DFT results

Calculations on PbSrSTe (R3m) with r²SCAN yield a Debye temperature (elastic) of 211.7 K.
Calculations on Pb3SnTe4 (Cmmm) with GGA-PBEsol yield a Debye temperature (elastic) of 195.1 K.